YPt2Ga (space group P63/mmc), (10-10) surface, 11.3 Å film by HSE -> WF 3.7 eV
orthorhombic ordered Ba<sub>0.5</sub>Sr<sub>0.5</sub>Al<sub>2</sub>Ge<sub>2</sub> (space group Cmmm, no. 65) by optB88-vdW (remark: doubtful: it relaxed to a cell whose proportions differ from the given one's by over 8%) -> N(E) within ~0.4 eV of E<sub>F</sub> 0.234 states/eV per atom, ΔE<sub>mix</sub> vs. I4/mmm BaAl<sub>2</sub>Ge<sub>2</sub> and I4/mmm SrAl<sub>2</sub>Ge<sub>2</sub> 1.794 meV atom⁻¹
Eu3Bi2S4F4 (space group I4/mmm), sheet, 2 layers by r2SCAN+D3(BJ) -> total magnetic moment per atom 1.6 μ_B/atom
orthorhombic Ge<sub>3</sub>C<sub>2</sub> (space group Imm2, no. 44) by HSE -> calculated E<sub>gap</sub> 0.0 eV